Simulation summary

Crystal & Space group & Functional & Electron mass (in the ab plane) [m_e] & Electron mass (along c) [m_e] \\
\hline
MgTiPt$_2$Sb$_2$ & I-42d, No. 122 & DFT-r2SCAN & 0.77 & 6.9 \\